Calculated properties

DFT (PBEsol) gives NbAsP (C2/m) a density of states within about 0.4 eV of the Fermi energy of 0.172 states/eV per atom.

DFT (PBEsol) predicts that Hf substituting for Ca in CaMg2 (P63/mmc) (1 in 12) has a density of states within about 0.4 eV of the Fermi energy of 0.720 states/eV per atom.

DFT (r2SCAN) predicts that Zr₂SSeTe₂ (P3m1, no. 156) has a density of states within about 0.4 eV of the Fermi energy of 0.256 states/eV per atom.

DFT (PBE) predicts that a neutral nickel antisite on the manganese site in MnCoNi₆ (P4/mmm, no. 123) (calculated in a cell of 32 atoms) has a density of states within about 0.4 eV of the Fermi energy of 1.258 states/eV per atom, a spin polarization ratio near the Fermi energy of -56.73 %, a M_tot per cell of 33.78 Bohr magnetons and a maximum atom-resolved spin moment of 3.288 Bohr magnetons.

DFT (r2SCAN) predicts that Si₄Ge₃C (P-43m, no. 215) has a density of states within about 0.4 eV of the Fermi energy of 0.061 states/eV per atom.

DFT (PBEsol) predicts that full-Heusler CrCo₂Al has a density of states within about 0.4 eV of the Fermi energy of 0.901 states/eV per atom, a spin polarization ratio near the Fermi energy of 86.19 % and a maximum atom-resolved spin moment of 1.494 Bohr magnetons.

rev-vdW-DF2 gives a neutral niobium-site vacancy in NbWTe₄ (P-6m2, no. 187) (calculated in a cell of 24 atoms) a density of states within about 0.4 eV of the Fermi energy of 0.347 states/eV per atom.

DFT (r2SCAN) gives a magnesium dopant on a silver site in CoAg (R-3m, no. 166) (1 out of 16) a density of states within about 0.4 eV of the Fermi energy of 0.570 states/eV per atom, a spin polarization ratio near the Fermi energy of -53.36 %, a M_tot per cell of 29.45 Bohr magnetons and a maximum atom-resolved spin moment of 2.046 Bohr magnetons.

DFT (r2SCAN) predicts that a tantalum dopant on a zirconium site in Hf₃ZrN₄ (P4/mmm, no. 123) (1 out of 4) has a density of states within about 0.4 eV of the Fermi energy of 0.313 states/eV per atom.

DFT (PBEsol) gives a copper dopant on a nickel site in FeNiB₂ (I-4m2, no. 119) (with 10% copper) a density of states within about 0.4 eV of the Fermi energy of 0.550 states/eV per atom, a spin polarization ratio near the Fermi energy of -37.63 %, a M_tot per cell of 7.882 Bohr magnetons and a maximum atom-resolved spin moment of 1.075 Bohr magnetons.

optB86b-vdW predicts that a neutral Si vacancy (site 1 of 3) in Ge4Si3C (P3m1) (32-atom cell) has a density of states within about 0.4 eV of the Fermi energy of 0.154 states/eV per atom.

DFT (r2SCAN) predicts that B1 ScAs has a density of states within about 0.4 eV of the Fermi energy of 0.107 states/eV per atom.